Q: What does PBE0-D3(BJ)//ωB97X-D3(BJ) give for the reaction CpNi(C3H5)(g) + BH3(g) → CpNiH(g) + BH2CH2CHCH2(g) (remark: not checked against measurements)?
A: The TS enthalpy at 298 K relative to separated reactants (singlet pathway, step 1 of 2) is 5.4 kJ mol⁻¹.

Q: What does ωB97M-V//ωB97X-D3(BJ) give for NbCl5 + Al(C2H5)3 → Nb(C2H5)Cl4 + Al(C2H5)2Cl (gas-phase ligand exchange) (remark: not checked against measurements)?
A: The TS enthalpy at 298 K relative to separated reactants (singlet pathway, step 2 of 2) is -81.5 kJ mol⁻¹.

Task: estimate the PBE0-D3(BJ)//ωB97X-D3(BJ) result for the silyl-transfer reaction PtCl2(CO)2 + Si2H6 → Pt(SiH3)Cl(CO)2 + SiH3Cl in the gas phase (remark: not checked against measurements; a far lower saddle may exist).
Answer: TS enthalpy at 298 K relative to separated reactants (singlet pathway, step 1 of 2) 103.8 kJ mol⁻¹

Q: What does PW6B95-D3(BJ)//ωB97X-D3(BJ) give for the gas-phase ligand exchange Ir(acac)(CO)2 + AlH3 → IrH(CO)2 + AlH2(acac) (acac: acetylacetonate) (remark: not checked against measurements; part of the path wasn't followed, so the barrier may be higher)?
A: The TS enthalpy at 298 K relative to separated reactants (singlet pathway, step 1 of 2) is -58.7 kJ mol⁻¹.

Q: What does r²SCAN-D4//ωB97X-D3(BJ) (ωB97X-V for some structures) give for the gas-phase ligand exchange WF6 + AlI3 → WF5I + AlFI2 (remark: not checked against measurements; part of the path wasn't followed, so the barrier may be higher)?
A: The activation enthalpy ΔH‡ at 298 K relative to separated reactants (singlet pathway) is 23.8 kJ mol⁻¹.

Q: What does r²SCAN-D4//ωB97X-D3(BJ) give for the gas-phase ligand exchange Pt(CH3)2(cod) + Si2H6 → PtH(CH3)(cod) + CH3SiH2SiH3 (cod: 1,5-cyclooctadiene) (remark: not checked against measurements; part of the path wasn't followed, so the barrier may be higher)?
A: The TS enthalpy at 298 K relative to separated reactants (singlet pathway, step 2 of 2) is 57.3 kJ mol⁻¹.

Task: estimate the PBE0-D3(BJ)//ωB97X-D3(BJ) result for the gas-phase ligand exchange InCl3 + Al(C2H5)3 → In(C2H5)Cl2 + Al(C2H5)2Cl (remark: not checked against measurements; the saddle lies below the separated products; part of the path wasn't followed, so the barrier may be higher).
Answer: activation enthalpy ΔH‡ at 298 K relative to separated reactants (singlet pathway) -120.6 kJ mol⁻¹

Q: What does PW6B95-D3(BJ)//ωB97X-D3(BJ) give for the gas-phase reaction Hf(CH3O)3Cp + cyclo[OSiH2OSiH2] → Hf(OSiH2OSiH2OCH3)(CH3O)2Cp (second reactant: a molecular model of a siloxane ring of two Si; surface modeled: silica) (remark: not checked against measurements)?
A: The TS enthalpy at 298 K relative to separated reactants (singlet pathway, step 2 of 2) is -108.6 kJ mol⁻¹.

Task: estimate the PW6B95-D3(BJ)//ωB97X-D3(BJ) result for the gas-phase ligand exchange Cu(Me-amd) + Al(CH3)3 → Cu(CH3) + Al(Me-amd)(CH3)2 (Me-amd: N,N'-dimethylacetamidinate) (remark: not checked against measurements).
Answer: TS enthalpy at 298 K relative to separated reactants (singlet pathway, step 2 of 2) -205.5 kJ mol⁻¹

Task: estimate the PBE0-D3(BJ)//ωB97X-D3(BJ) result for the gas-phase reaction HN(CH3)2 + SiCl(OSiH3)3 → HCl + Si(OSiH3)3(N(CH3)2) (second reactant: a molecular model of a chloride; surface modeled: silica) (remark: not checked against measurements).
Answer: TS enthalpy at 298 K relative to separated reactants (singlet pathway, step 1 of 2) -1.1 kJ mol⁻¹

Q: What does ωB97M-V//ωB97X-D3(BJ) give for the gas-phase ligand exchange Rh(CH2CHCH2)3 + BH3 → RhH(CH2CHCH2)2 + BH2CH2CHCH2 (remark: not checked against measurements; a lower saddle may exist)?
A: The TS enthalpy at 298 K relative to separated reactants (singlet pathway, step 1 of 2) is 8.7 kJ mol⁻¹.

Task: estimate the CCSD(T)//ωB97X-D3(BJ) result for the gas-phase reaction HCl + Si(NH2)4 → NH3 + SiCl(NH2)3 (second reactant: a molecular model of an amino group; surface modeled: silicon nitride) (remark: not checked against measurements).
Answer: TS enthalpy at 298 K relative to separated reactants (singlet pathway, step 1 of 2) -33.6 kJ mol⁻¹

Task: estimate the PBE0-D3(BJ)//ωB97X-D3(BJ) result for the gas-phase ligand exchange Hf(N(CH3)2)4 + BH3 → HfH(N(CH3)2)3 + BH2N(CH3)2 (remark: not checked against measurements).
Answer: TS enthalpy at 298 K relative to separated reactants (singlet pathway, step 2 of 2) -125.2 kJ mol⁻¹

Task: estimate the PBE0-D3(BJ)//ωB97X-D3(BJ) result for the addition MoO2Cl2(g) + BH3(g) → MoH(O)(BH2O)Cl2(g) (remark: not checked against measurements).
Answer: TS enthalpy at 298 K relative to separated reactants (singlet pathway, step 2 of 2) -62.4 kJ mol⁻¹

Task: estimate the ωB97M-V//ωB97X-D3(BJ) (ωB97X-V for some structures) result for MoF6 + AlI3 → MoF5I + AlFI2 (gas-phase ligand exchange) (remark: not checked against measurements).
Answer: TS enthalpy at 298 K relative to separated reactants (singlet pathway, step 1 of 2) -13.6 kJ mol⁻¹

Q: What does PW6B95-D3(BJ)//ωB97X-D3(BJ) give for TiBr4 + Al(CH3)3 → Ti(CH3)Br3 + Al(CH3)2Br (gas-phase ligand exchange) (remark: not checked against measurements)?
A: The TS enthalpy at 298 K relative to separated reactants (singlet pathway, step 2 of 2) is -14.2 kJ mol⁻¹.

Task: estimate the r²SCAN-D4//ωB97X-D3(BJ) result for the gas-phase reaction HN(CH3)2 + Si(OCH3)(OSiH3)3 → CH3OH + Si(OSiH3)3(N(CH3)2) (second reactant: a molecular model of a methoxy group; surface modeled: silica) (remark: not checked against measurements).
Answer: TS enthalpy at 298 K relative to separated reactants (singlet pathway, step 2 of 2) 56.7 kJ mol⁻¹

Task: estimate the PW6B95-D3(BJ)//ωB97X-D3(BJ) result for SiCl4 + AlH3 → SiHCl3 + AlH2Cl (gas-phase ligand exchange) (remark: not checked against measurements).
Answer: TS enthalpy at 298 K relative to separated reactants (singlet pathway, step 1 of 2) -3.5 kJ mol⁻¹

Task: estimate the r²SCAN-D4//ωB97X-D3(BJ) result for the gas-phase oxidative addition Cu(hfac) + Si2H6 → Cu(SiH3)2(hfac) (hfac: hexafluoroacetylacetonate) (remark: the same calculation in ωB97M-V missed its lab check on activation energies).
Answer: TS enthalpy at 298 K relative to separated reactants (singlet pathway, step 2 of 2) -122.3 kJ mol⁻¹

Task: estimate the ωB97M-V//ωB97X-D3(BJ) result for the gas-phase ligand exchange WH2Cp2 + AlCl3 → WH2CpCl + AlCpCl2 (remark: not checked against measurements; DFT didn't confirm the whole path).
Answer: TS enthalpy at 298 K relative to separated reactants (singlet pathway, step 1 of 2) 47.8 kJ mol⁻¹

Task: estimate the PBE0-D3(BJ)//ωB97X-D3(BJ) result for the gas-phase ligand exchange Ru(EtCp)(dmpd) + Al(CH3)3 → Ru(dmpd)(CH3) + Al(EtCp)(CH3)2 (dmpd: 2,4-dimethylpentadienyl) (remark: not checked against measurements).
Answer: TS enthalpy at 298 K relative to separated reactants (singlet pathway, step 1 of 2) 120.0 kJ mol⁻¹

Q: What does PW6B95-D3(BJ)//ωB97X-D3(BJ) give for the gas-phase ligand exchange Rh(CH2CHCHCH2)Cp + Al(CH3)3 → Rh(CH2CHCHCH2)(CH3) + Al(CH3)2Cp (remark: not checked against measurements)?
A: The TS enthalpy at 298 K relative to separated reactants (singlet pathway, step 1 of 2) is 51.3 kJ mol⁻¹.

Task: estimate the PW6B95-D3(BJ)//ωB97X-D3(BJ) result for the silyl-transfer reaction RhCl(PF3)2 + Si2H6 → Rh(SiH3)(PF3)2 + SiH3Cl in the gas phase (remark: not checked against measurements; a far lower saddle may exist).
Answer: TS enthalpy at 298 K relative to separated reactants (singlet pathway, step 2 of 2) -94.3 kJ mol⁻¹

Q: What does PW6B95-D3(BJ)//ωB97X-D3(BJ) give for the gas-phase ligand exchange Ir(acac)(cod) + BH3 → IrH(cod) + BH2OC(CH3)(CHC(CH3)(O)) (acac: acetylacetonate, cod: 1,5-cyclooctadiene) (remark: not checked against measurements)?
A: The TS enthalpy at 298 K relative to separated reactants (singlet pathway, step 2 of 2) is -54.3 kJ mol⁻¹.